## the reaction Ru(chd)(CO)3* → Ru(chd)(CO)2* + CO* on Ru(0001) precovered with 3.8 NH per nm², 1.59 nm² cell, chd: 1,3-cyclohexadiene
r²SCAN+rVV10//rev-vdW-DF2 results
remark: the same calculation in rev-vdW-DF2 missed its lab check on clean surfaces' barriers
transition-state energy relative to the adsorbed reactant: 0.07 eV
transition-state energy relative to the gas-phase reactant: -3.72 eV
change in transition-state energy from the clean surface, with both energies relative to the gas: 0.44 eV

## SiH₃OH(ads) → SiH₃(ads) + OH(ads) on Mo(321)
r²SCAN+rVV10//rev-vdW-DF2 results
remark: the same calculation in rev-vdW-DF2 missed its lab check; it probably has a faster way to split
transition-state energy relative to the adsorbed reactant: 0.33 eV
transition-state energy relative to the gas-phase reactant: -2.41 eV